First-principles data

Crystal  Symmetry  Functional  Result
Mg2SnZnO4  Pmm2  rVV10  hole mass (harmonic mean over directions) 0.885 m_e; shear modulus (Hill average) 35.39 GPa; Young's modulus (Hill average) 92.60 GPa; Poisson's ratio (Hill average) 0.308; longitudinal speed of sound in a polycrystal 5.078 km/s
Al4SnO8  C2/m  PBEsol  hole mass (harmonic mean over directions) 3.731 m_e; shear modulus (Hill average) 87.31 GPa; Young's modulus (Hill average) 223.2 GPa; highest zone-centre vibration of the computed cell 842.8 cm⁻¹; Poisson's ratio (Hill average) 0.278; longitudinal speed of sound in a polycrystal 8.162 km/s